Calculated properties

## a free-standing (001) film of 4 cation layers cut from tetragonal (P42/nmc) ZrO2, indexed on a 3.6 × 3.6 × 5.2 Å cell, with 2 H2O taken up on each face per 26 Å² cell
one-shot HSE06 on r2SCAN+rVV10 orbitals and geometries results
remark: not checked against measurements; it may have no barrier to the lower form; sensitive to the arrangement of H; only metastable
change in ionisation energy from the bare film (from the bulk band edge, mean of both faces): -2.62 eV

## cubic BAs, antimony replacing boron, net spin 0 μB at charge +2 and 1 μB at charge +1
HISS results
remark: such values missed their lab check
emission width at 0 K (electron capture at charge +2): 0.12 eV
emission width at 0 K (hole capture at charge +1): 0.14 eV

## the gas-phase addition VOCl3 + HI → V(OH)Cl3I
ωB97M-V//ωB97X-D3(BJ) results
remark: not checked against measurements
reaction enthalpy at 298 K: 84.6 kJ/mol
Gibbs energy of reaction at 100 °C and 1 bar: 137.6 kJ/mol
Gibbs energy of reaction at 200 °C and 1 bar: 152.0 kJ/mol
Gibbs energy of reaction at 300 °C and 1 bar: 166.3 kJ/mol
Gibbs energy of reaction at 400 °C and 1 bar: 180.6 kJ/mol

## ZrB2 (P6/mmm, no. 191), dissolved Ag, rich limits set by the pure elements or spontaneous vacancies, ignoring other compounds
PBEsol on r2SCAN geometries results
remark: the same calculation in r2SCAN missed its lab check; may not be converged with the cell's size; this route is in doubt
equilibrium activation energy of diffusion by Zr vacancies, from its most stable site (Zr-rich): 12.58 eV
equilibrium activation energy of diffusion by Zr vacancies, from its most stable site (B-rich): 7.23 eV

## β-Si3N4(0001) with 6.0 NH2 and 6.0 NH per nm², band of the Si-N stretch of NH2 bonded to Si (3 modes per cell) at the reacting site before the step N-H* + Si(nPr)(OMe)3 → N-Si(nPr)(OMe)2* + MeOH, 1.5 nm² cell
r2SCAN+rVV10 results
mean length of the stretching bonds: 1.728 Å
Cartesian force constant between the bond's two atoms (along the bond): 20.2 eV/Å²

## reactant complex of the gas-phase protolysis Ru(CH3)Cp(CO)2 + HCOOH → Ru(HCOO)(CH3)(CO)2 + CpH, singlet
PBE0-D3(BJ)//ωB97X-D3(BJ) results
remark: not checked against measurements
enthalpy at 298 K relative to the separated reactants: -24.3 kJ/mol

## interstitial O in amorphous In-Ga-Zn oxide (In:Ga:Zn = 1:1:2), mean over 3 sites with 1 In + 3 Zn around the defect's anion
HSE06 results
remark: a learned potential made the glass; not checked against measurements; it may sooner change its charge at some sites; a lower hop is often missed
lowest single-hop barrier (charge -2, the spare oxide ion moves on): 0.73 eV

## 3-atom Ti cluster on the Rh(111) surface, lowest form found, unreacted with the surface
RPBE results
remark: the same calculation in r2SCAN+rVV10 missed its lab check
binding energy per atom against isolated adatoms (positive if bound): -0.19 eV
energy per atom relative to the bulk metal: -0.91 eV
binding energy per atom against free atoms (positive if bound): 5.72 eV

## Hf(NEtMe)4 adsorbed on bare wurtzite ZnO(10-10), coverage 0.54 per nm², intact
ωB97M-V//r2SCAN+rVV10 results
remark: not checked against measurements
adsorption energy (negative if bound): -4.07 eV

## O vacancy near the interface of a-SiO2 on ML MoS2, 3.5 Å into the amorphous SiO2 from interface 2, at a site bonded to 2 Si
r2SCAN+rVV10 results
remark: one site in one model; includes a wider rearrangement of the stack; not converged with the cell's size; the same calculation in HSE06 missed its lab check
transition level above valence band of monolayer MoS2 (+2/0): 0.05 eV

## bare Ru(0001), O atom (bonded to C and Ru, and to Ru of the surface; O-C 1.29 Å, O-Ru 2.12 Å, O-surface Ru 2.30 Å; one of 2 alike) of intact adsorbed Ru(acac)3, coverage 0.63 per nm²
PBEsol ΔSCF on r2SCAN+rVV10 geometries results
remark: its lab check passed, but had no case like this; partly dissociated, with a bond stretched by over 18%
core-level O 1s binding energy (from the Fermi level, calibrated to one measured line): 532.10 eV

## H3O⁺-mediated Ga–O bond hydrolysis in GaCl2(H2O)–OGa(OH)2(H2O) (Ga2O3 cluster model) in aqueous solution, 3 further explicit waters, etchant at 1 mol/L, hydrolysis
PBE0-D3(BJ)/SMD//B3LYP-D4 results
remark: this method missed its lab check; the change with temperature is unreliable; the metal has fewer neighbors than in many solids, so may react far more easily than its film; the metal may hold too few waters; ωB97M-V's barriers on metals are below measured ones; forms with a further bridge, which can be much lower, were left out
log10 of the Eyring rate per bond in s⁻¹ (80 °C, 1 mol/L of etchant): 7.8
log10 of the Eyring rate per bond in s⁻¹ (160 °C, 1 mol/L of etchant): 6.7

## α-Ga2O3 (R-3c) with Sn on 1.56% of the Ga sites (6.5×10²⁰ cm⁻³), periodic array of neutral dopants, at the undoped r2SCAN lattice, no spin-orbit coupling
r²SCAN results
remark: the same calculation in HSE06 missed its lab check
calculated change in the band gap (undoped host with as many electrons in jellium): -0.009 eV
optical effective mass (undoped host with as many electrons in jellium): 0.373 m_e
unscreened plasma energy (undoped host with as many electrons in jellium): 1.55 eV

## Ge vacancy near the SiO2/strained Si0.5Ge0.5(001) interface (in-plane lattice parameter of Si), 9.1 Å into the Si0.5Ge0.5 from interface 2, at a site bonded to 2 Ge + 2 Si
HISS results
remark: one site in one model; one charge is only metastable; a nearby site is lower; a lower state of another sort isn't counted; not converged with the cell's size; the same calculation in HSE06 missed its lab check
transition level above valence band of Si0.5Ge0.5 (-2/-3): 1.24 eV

## reaction Hf(MeCp)(NH)* → Hf(MeCp)N* + H* on Hf/N-terminated HfN(100)
optB88-vdW//rev-vdW-DF2 results
remark: the same calculation in rev-vdW-DF2 missed its lab check; the barrier may be too low, as DFT didn't follow the whole path
activation barrier from the adsorbed reactant: 1.03 eV

## rutile SnO2 (P42/mnm), Gd on Sn's site
DD-RSH-CAM results
displacement of the Gd atom from the lattice site (charge +1): 0.40 Å

## c-BN, manganese replacing boron, charge +2, spin 1, about Td symmetry, nucleus: B with 4 N at 1.55 to 1.57 Å, 4.44 Å from the atom with the most spin, mean of 12 alike
r2SCAN on HSE06 geometries results
remark: in a test radical the isotropic part was over 25% off the all-electron value
isotropic ¹¹B hyperfine coupling a: 0.34 MHz
axial ¹¹B hyperfine coupling b (A∥ = a + 2b): 0.29 MHz

## gas-phase reaction GaMe2(StBu) → GaMe2(SH) + Me2C=CH2
PBE0-D3(BJ) results
remark: not checked against measurements
activation entropy at 298 K and 1 bar (one step): 39 J/(mol K)

## (10-10) face of GaN whose topmost Ga atoms each carry one NH2 and whose topmost N atoms each carry one H, band of the rock of NH2 bonded to Ga (2 modes per cell) at the reacting site before the step N-H* + SiMe3(NMe2) → N-SiMe3* + HNMe2, 1.0 nm² cell
PBEsol results
harmonic wavenumber (intensity-weighted mean): 841 cm-1

## V_C near the interface of SiO2 on polar 4H-SiC surfaces (interface model 3), 3.2 Å into the 4H-SiC from interface 2, the C face, (000-1), of 4H-SiC against SiO2, at a site bonded to 4 Si
HSE06 results
remark: one site in one model; includes a wider rearrangement of the stack; involves a charge that breaks a bond of the interface's own; this method missed its lab check
transition level above valence band of 4H-SiC (+2/0): 1.22 eV
transition level below conduction band of 4H-SiC (+2/0): 1.92 eV
transition level above valence band of amorphous SiO2 (+2/0): 3.90 eV
transition level below conduction band of amorphous SiO2 (+2/0): 3.57 eV

## hydroxylated β-Ga2O3(010) with 5.8 terminal and 5.8 bridging OH/nm², reaction O-SnMe(NMe2)2* + H2O → O-SnMe(NMe2)(OH)* + HNMe2 (co-reactant's ligand exchange; following O-H* + SnMe(NMe2)3 → O-SnMe(NMe2)2* + HNMe2; the grafted Sn is bonded to one O and one OH of the surface), 1.37 nm² cell
transition-state theory on ωB97M-V//r2SCAN+rVV10 results
remark: r2SCAN+rVV10 missed its lab check on barriers; a higher saddle may lie on the way; the barrier may be largely the molecule's release from another site
log10 of the rate constant of crossing the barrier in s⁻¹ (from the adsorbed state, 300 °C): 5.0
log10 of the rate constant of crossing the barrier in s⁻¹ (from the adsorbed state, 400 °C): 6.1

## Si–Cl bond scission by HF2⁻(aq) in the Si(SiH3)3–Cl cluster representing a halogen-etched Si surface, 1 further explicit water, etchant at 1 mol/L, associative path
ωB97M-V/C-PCM//B3LYP-D4 results
remark: this method missed its lab check; the change with temperature is unreliable; with so few waters the barrier may be far off
log10 of the Eyring rate per bond in s⁻¹ (80 °C, 1 mol/L of etchant): 9.0

## hydrogen-passivated Si0.5Ge0.5(100)-2×1 surface with a single H bonded to every dimer atom, etch step (*Si)GeH3 + *Ge-H → *Si + *Ge + GeH4(g) (GeH4 leaving, with a neighbour's H; once the site has reacted with 2 H2), at the Ge that starts bonded to H at 1.53, H at 1.53, H at 1.54 and Si at 2.40 Å, whose 2.40 Å bond breaks, 1.22 nm² cell
rev-vdW-DF2//r2SCAN+rVV10 results
remark: r2SCAN+rVV10 missed its lab check on desorption; may include the relief of strain in an etched pit; one random arrangement of the alloy
reaction energy (to the separated products): 1.08 eV
desorption energy of the gaseous product: 0.26 eV

## CaF2(111), ligand transfer F* + Hhfac → hfac* + HF, which hands hfac to a top Ca atom (originally bonded to 7 F), 1.52 nm² cell
RPBE//r2SCAN+rVV10 results
remark: r2SCAN+rVV10 missed its lab check on barriers; a higher saddle may lie on the way; a lower path may exist; no saddle was found
overall barrier (largest rise from any state to a later one, desorption included): 1.06 eV

## amorphous InGaZnO4 surface with 6.9 OH groups per nm², band of the Ti-O stretch of O bonded to Ga and Ti (one mode per cell) at the reacting site after the step O-H* + TiCl4 → O-TiCl3* + HCl, 1.2 nm² cell
r2SCAN+rVV10 results
remark: such values missed their lab check in r2SCAN+rVV10; one small patch, and a learned potential made the glass; the product may have lower forms
harmonic wavenumber: 867 cm-1
harmonic wavenumber with D in place of H: 867 cm-1

## polar Pca2₁ phase of Hf0.5Zr0.5O2 with 3.12 cat.% Sc and H on 1.56% of anion sites, stress-free, one quasi-random Zr16Hf15ScO63H cell
r2SCAN+rVV10 results
mean static permittivity (at fixed strain): 22.7
static permittivity along the long axis a (at fixed strain): 19.9
static permittivity along b (at fixed strain): 24.3
static permittivity along the polar axis c (at fixed strain): 24.0

## reaction ZrF4* + AlI3* → AlFI3* + ZrF3* on Al-terminated D023-ZrAl3(110)
harmonic transition-state theory on r2SCAN+rVV10//rev-vdW-DF2 results
remark: the same calculation in rev-vdW-DF2 missed its lab check on barriers; close to its periodic image, so may depend on the cell's size; further bonds break past the saddle
log10 of the forward rate constant in s⁻¹ (200 °C, per site at unit coverages): -2.2
log10 of the forward rate constant in s⁻¹ (300 °C, per site at unit coverages): 0.7
log10 of the forward rate constant in s⁻¹ (400 °C, per site at unit coverages): 2.7
log10 of the backward rate constant in s⁻¹ (300 °C, per site at unit coverages): 13.1

## ordered Hf0.5Zr0.5O2 (Pc, no. 7), silver replacing hafnium, polar orthorhombic phase, Hf and Zr in alternate (001) planes, charge +1, spin 1, about C1 symmetry, nucleus: Ag with 5 O at 1.98 to 2.52 Å, part of the defect, 2.52 Å from the atom with the most spin
DD-PBE0 on HSE06 geometries results
remark: a lower, rearranged state exists
net spin on the atom (in its Voronoi cell): 0.072 electrons

## the gas-phase ion-pair formation e⁻ + SiCl2(py) → SiCl(py)⁺ + Cl⁻ + e⁻, py: pyridine
CCSD(T)//ωB97X-D3(BJ) results
remark: not checked against measurements
thermochemical threshold energy at 0 K: 6.44 eV

## Si(001)-2×1 with adsorbed H on all spectator sites, band of the symmetric Ge-H stretch of GeH3 bonded to Ge (one mode per cell) at the reacting site after the step Ge2H6(g) → Ge2H5* + H* (at the two atoms of one dimer (bare Si and bare Si)), 2.4 nm² cell
PBEsol results
remark: not checked against measurements; the product may have lower forms
infrared intensity (per cell, field normal to the surface): 7.9 km/mol

## amorphous Ga-Zn-O with Ga:Zn = 2:1, Ga atom (bonded to 4 O at 1.80 to 1.92 Å), defect-free, quenched sample 6
HSE06 on r2SCAN geometries results
remark: such values missed their lab check; a learned potential made the glass
quadrupole coupling C_Q of ⁷¹Ga: -24.5 MHz

## amorphous In-Ga-Zn oxide (In:Ga:Zn = 2:3:1), In atom (bonded to 5 O; to 6 O without the defect; 2.26 Å from the defect) at an O vacancy (charge +2; the missing O was bonded to 2 In, 1 Ga and 1 Zn; nearest metals In at 2.3 Å, Zn at 2.3 Å, In at 2.9 Å, Ga at 2.9 Å and Ga at 3.4 Å)
LAK on r2SCAN geometries results
remark: such values missed their lab check, which had only other elements; a learned potential made the glass
quadrupole coupling C_Q of ¹¹⁵In: -194 MHz